| crystal | space group | case | theory | remark | result |
|---|---|---|---|---|---|
| Hf<sub>2</sub>ZrCN | R3m, rhombohedral | -1% biaxial strain in the (0001) plane | r2SCAN | - | electronic DOS in a window of about ±0.2 eV centered on the Fermi energy 0.676 states/eV per atom; strain energy E<sub>s</sub> 3.972 meV per atom; mean in-plane stress σ<sub>∥</sub> (positive = tensile) -4.201 GPa |
| CoAl | Cm | - | PBEsol | - | electronic DOS in a window of about ±0.2 eV centered on the Fermi energy 0.842 states/eV per atom; spin polarization P close to the Fermi level -28.67 %; largest single-site spin moment (m<sub>max</sub>) 0.656 Bohr magnetons |
| Hf<sub>4</sub>CN<sub>3</sub> | Cmmm, orthorhombic | - | PBEsol | - | electronic DOS in a window of about ±0.2 eV centered on the Fermi energy 0.249 states/eV per atom |
| MgCuCl4 | - | sheet | PBE | - | electronic DOS in a window of about ±0.2 eV centered on the Fermi energy 0.607 states/eV per atom; spin polarization P close to the Fermi level -98.64 %; largest single-site spin moment (m<sub>max</sub>) 0.530 Bohr magnetons |
| Sr<sub>2</sub>ZrNbO<sub>6</sub> | P4/mmm, tetragonal | - | PBEsol | doubtful | electronic DOS in a window of about ±0.2 eV centered on the Fermi energy 0.213 states/eV per atom |
| hexagonal close-packed Ir | - | - | PBEsol | - | electronic DOS in a window of about ±0.2 eV centered on the Fermi energy 1.142 states/eV per atom; avg. Fermi velocity v<sub>F</sub> 5.712 10⁵ m/s |
| ScHfCu2 | Pm | - | r2SCAN | - | electronic DOS in a window of about ±0.2 eV centered on the Fermi energy 0.540 states/eV per atom; avg. Fermi velocity v<sub>F</sub> 2.964 10⁵ m/s |
| antiperovskite MgCNi<sub>3</sub> | - | +1.6% uniaxial strain along [001] | PBEsol | - | electronic DOS in a window of about ±0.2 eV centered on the Fermi energy 0.884 states/eV per atom |
| Cu3Al5 | Pmm2 | -2.25% uniaxial strain along [001], other dimensions held | PBE+D3(BJ) | - | electronic DOS in a window of about ±0.2 eV centered on the Fermi energy 0.333 states/eV per atom |
| SrHgBi | P6<sub>3</sub>/mmc, hexagonal | - | PBEsol | - | electronic DOS in a window of about ±0.2 eV centered on the Fermi energy 0.470 states/eV per atom |
| BiSb | Fm-3m, cubic | - | PBE | doubtful | electronic DOS in a window of about ±0.2 eV centered on the Fermi energy 0.187 states/eV per atom; avg. Fermi velocity v<sub>F</sub> 7.002 10⁵ m/s |
| SnWTe<sub>4</sub> | P-6m2, hexagonal | +3% biaxial strain in the (0001) plane | rev-vdW-DF2 | - | electronic DOS in a window of about ±0.2 eV centered on the Fermi energy 0.407 states/eV per atom; mean in-plane stress σ<sub>∥</sub> (positive = tensile) 2.649 GPa |